{"compound": "Au2Br3Cl", "space_group": "Pm", "system": "pressure: 2 GPa", "method": "optB86b-vdW", "electronic density of states near the Fermi level (within about 0.2 eV) [states/eV per atom]": 0.734}
{"compound": "CaAg2GaGe (calcium silver gallium germanide)", "space_group": "I4mm", "method": "HSE06", "electronic density of states near the Fermi level (within about 0.2 eV) [states/eV per atom]": 0.341, "Voigt–Reuss–Hill shear modulus [GPa]": 25.33, "modulus of elasticity (Hill average) [GPa]": 67.22, "elastic modulus C11 [GPa]": 103.5, "elastic modulus C12 [GPa]": 25.58, "elastic modulus C13 [GPa]": 57.82}
{"compound": "FeB-type HfSi", "space_group": "Pnma", "system": "+1.5% biaxial strain in the (100) plane, other dimensions held", "method": "PBEsol", "electronic density of states near the Fermi level (within about 0.2 eV) [states/eV per atom]": 0.224, "strain-induced change in total energy [meV atom⁻¹]": 8.531, "⟨σ∥⟩ (tension positive) [GPa]": 5.292}
{"compound": "Y-Pd-Al compound YPd2Al", "space_group": "P63/mmc", "system": "under +1.12% shear between [11-20] and [1-100]", "method": "r²SCAN+SOC", "electronic density of states near the Fermi level (within about 0.2 eV) [states/eV per atom]": 0.549, "strain-induced change in total energy [meV atom⁻¹]": 0.213, "τ [GPa]": 0.357}
{"compound": "YAuInAl4", "space_group": "P4/mmm", "system": "on the lattice of YRhInAl4", "method": "PBEsol", "electronic density of states near the Fermi level (within about 0.2 eV) [states/eV per atom]": 0.302}
{"compound": "InCuSb2", "space_group": "Cmmm", "method": "optB88-vdW", "electronic density of states near the Fermi level (within about 0.2 eV) [states/eV per atom]": 0.458}
{"compound": "Ti3C", "space_group": "Immm", "method": "r2SCAN", "electronic density of states near the Fermi level (within about 0.2 eV) [states/eV per atom]": 0.876, "mean Fermi speed [10⁵ m/s]": 2.532}
{"compound": "Au-Ni compound Au5Ni", "space_group": "P4/mmm", "method": "AM05", "electronic density of states near the Fermi level (within about 0.2 eV) [states/eV per atom]": 0.451}
{"compound": "AsGe5Ti3", "space_group": "C2", "method": "optPBE-vdW", "electronic density of states near the Fermi level (within about 0.2 eV) [states/eV per atom]": 0.400}
{"compound": "TiGeSi", "space_group": "Cmmm", "system": "on the lattice of WGeSi", "method": "MS0", "electronic density of states near the Fermi level (within about 0.2 eV) [states/eV per atom]": 0.759}
{"compound": "Hf-Pd-Al compound Hf2PdAl3", "space_group": "R-3m", "method": "MS1", "electronic density of states near the Fermi level (within about 0.2 eV) [states/eV per atom]": 0.821}
{"compound": "Zr6BSi2", "space_group": "P-62m", "system": "on the lattice of Ti6BSi2", "method": "BLYP", "electronic density of states near the Fermi level (within about 0.2 eV) [states/eV per atom]": 0.831}
{"compound": "SrLa2Se3 (strontium lanthanum selenide)", "space_group": "P-3m1", "method": "r²SCAN+SOC", "electronic density of states near the Fermi level (within about 0.2 eV) [states/eV per atom]": 0.412}
{"compound": "titanium tin carbide (Ti2SnC)", "space_group": "R3m", "system": "at the lattice parameters of Ti2GaC", "method": "HSE12s", "electronic density of states near the Fermi level (within about 0.2 eV) [states/eV per atom]": 0.298, "mean Fermi speed [10⁵ m/s]": 6.538}
{"compound": "Mn-Co-Pb compound MnCo2Pb3", "space_group": "Cmmm", "method": "LDA", "electronic density of states near the Fermi level (within about 0.2 eV) [states/eV per atom]": 1.150, "electron spin polarization in an energy window around EF [%]": -12.80, "maximum site-projected spin moment [μ_B]": 3.087}
{"compound": "YAl2Ge2 (yttrium aluminum germanide)", "space_group": "P-3m1", "method": "PBEsol+SOC", "electronic density of states near the Fermi level (within about 0.2 eV) [states/eV per atom]": 0.319}
{"compound": "PdCuO2 (palladium copper oxide)", "space_group": "C2/m", "method": "SG4", "electronic density of states near the Fermi level (within about 0.2 eV) [states/eV per atom]": 0.169}
{"compound": "Mg-La-Cu-Ga compound MgLaCuGa2", "space_group": "I-4m2", "method": "SOGGA11", "electronic density of states near the Fermi level (within about 0.2 eV) [states/eV per atom]": 0.484}
{"compound": "Fe2SnGe (iron tin germanide)", "space_group": "Fm-3m", "method": "PBEsol", "electronic density of states near the Fermi level (within about 0.2 eV) [states/eV per atom]": 0.603, "mean Fermi speed [10⁵ m/s]": 2.085, "Voigt–Reuss–Hill shear modulus [GPa]": 24.83, "modulus of elasticity (Hill average) [GPa]": 71.26, "elastic modulus C11 [GPa]": 304.4, "elastic modulus C12 [GPa]": 120.7}
{"compound": "TaRu5Si4", "space_group": "P4/mmm", "system": "+1.5% biaxial strain in the (110) plane, other dimensions held", "method": "GAM", "electronic density of states near the Fermi level (within about 0.2 eV) [states/eV per atom]": 0.396, "⟨σ∥⟩ (tension positive) [GPa]": 9.135}
{"compound": "Sc-Pd-Pt compound Sc2Pd3Pt", "space_group": "R-3m", "system": "at the lattice parameters of Sc2Co3Pt", "method": "WC", "electronic density of states near the Fermi level (within about 0.2 eV) [states/eV per atom]": 0.651}
{"compound": "CdMgTe2", "space_group": "P4/mmm", "method": "WC", "electronic density of states near the Fermi level (within about 0.2 eV) [states/eV per atom]": 0.336, "mean Fermi speed [10⁵ m/s]": 3.947}
{"compound": "YScC (yttrium scandium carbide)", "space_group": "P2/m", "system": "uniaxial strain ∥ [010]: +1.6%", "method": "r2SCAN", "electronic density of states near the Fermi level (within about 0.2 eV) [states/eV per atom]": 0.772, "strain-induced change in total energy [meV atom⁻¹]": 2.394, "uniaxial stress (tension positive) [GPa]": 2.323}
{"compound": "2H-tantalum disulfide", "system": "+3% strain along the [11-20] axis, no transverse cell relaxation", "method": "HSE06+D3(BJ)", "electronic density of states near the Fermi level (within about 0.2 eV) [states/eV per atom]": 0.614, "strain-induced change in total energy [meV atom⁻¹]": 10.62, "uniaxial stress (tension positive) [GPa]": 6.280}